Sc4SbTe3 [P63/mmc] was studied in vdW-DF3-opt2, where its total magnetic moment per atom equals 0.00 μ_B/atom.
AuSeO3 [P-1] was studied in derived from HSE06+D3, and from the Bethe-Salpeter equation (on r2SCAN's bands, from G0W0's gap), with any spin-orbit correction, where its E_opt (lowest bright exciton, with any SOC correction) equals 2.79 eV.